Computed values

HgZnTe2 (Pmc21) by r2SCAN+rVV10 and r2SCAN => average electronic permittivity εel 9.82
cubic In2Si2O7 (Fd-3m, No. 227) by r²SCAN => highest lattice vibrational frequency 897 cm^-1, arithmetic mean of the phonon frequencies 450 cm^-1, Debye temperature from the mean phonon frequency 864 K, maximum phonon gap 8 cm^-1, vibrational zero-point energy 83.7 meV atom⁻¹, specific heat at constant volume at 298 K 0.463 kJ/(kg K)
monoclinic Bi2MnSe4 (C2/m, No. 12), at a temperature of 300 K by r2SCAN+rVV10 => grain-interior phonon thermal conductivity parallel to a at 100 nm grain size 0.78 W/(m K), phonon thermal conductivity in the b direction inside one 100 nm grain 1.4 W/(m K), lattice thermal conductivity along the c axis within a single 100 nm grain 0.48 W/(m K)
Sr2NiN2 (I4/mmm) by r²SCAN => highest lattice vibrational frequency 820 cm^-1, maximum longitudinal phonon frequency at the Gamma point 820 cm^-1, arithmetic mean of the phonon frequencies 260 cm^-1, Debye temperature from the mean phonon frequency 500 K, maximum phonon gap 331 cm^-1, vibrational zero-point energy 48.4 meV atom⁻¹